{"compound": "TaB3", "space_group": "#189", "method": "DFT-r2SCAN", "mass density [g cm⁻³]": 10.42, "E_coh per atom [eV atom⁻¹]": 6.83, "Fermi-level density of states [per eV per atom]": 0.316}
{"compound": "SrFe2Sb2", "space_group": "I4/mmm", "method": "DFT-r2SCAN", "average volume per atom [Å³/atom]": 24}
{"compound": "VNi2", "space_group": "Fd-3m", "method": "DFT-r2SCAN", "B0 [GPa]": 193}
{"compound": "K2NaLuF6", "space_group": "#87", "method": "DFT-HSE06", "computed smallest valence-to-conduction band separation at the same k-point [eV]": 8.46, "mass density [g cm⁻³]": 3.93, "formation energy with respect to competing phases [meV atom⁻¹]": 6}
{"compound": "ReO2", "space_group": "#225", "method": "DFT-PBE", "computed bandgap energy [eV]": 0.0}
{"compound": "MgFe3O5", "space_group": "#63", "method": "r2SCAN+U", "mass density [g cm⁻³]": 5.03}
{"compound": "Mn3Re2O12", "space_group": "#148", "method": "DFT-r2SCAN", "highest magnetic moment on any atom [μB]": 3.73, "μ_0M_s [T]": 0.00, "energy change from FM to the most stable non-FM ordering [meV per magnetic atom]": -34}
{"compound": "Be4In5Ir3S16", "space_group": "#14", "method": "r2SCANh", "computed smallest valence-to-conduction band separation at the same k-point [eV]": 2.24, "computed electronic band gap Eg with SOC included [eV]": 2.21, "mass density [g cm⁻³]": 5.36, "formation energy with respect to competing phases [meV atom⁻¹]": 15}